[r2SCAN] CsOsBr₆ [R3̄m, rhombohedral]: magnetic moment per atom = 0.38 μB/atom
[PBEsol+SOC] Co6Pd2Sn3Sb [Pmm2]: magnetic moment per atom = 0.40 μB/atom